DFT results

Compound	Theory	Remark	ΔE<sub>seg</sub> (reference: most stable solute site in bulk Ir, negative = segregation favored) [eV]
Ru migration along the Σ9 (221)[1-10] symmetrical tilt grain boundary in fcc Ir	RPBE	the same calculation in r2SCAN missed its lab check; not relaxed in its magnetic state	-0.05